DFT results

Co (space group Fm-3m), step along [010] on the (100) surface, no reconstruction, monolayer-high, from the (401) vicinal surface with 6.9 Å wide terraces | GGA-PBEsol | E_step(unrelaxed) − E_step(relaxed) per step period: 58 meV | additional missing neighbours per period along the step compared with the terraces (within 2.94 Å): 2 | repeat distance along the step: 3.46 angstrom | height of the surface step: 1.73 angstrom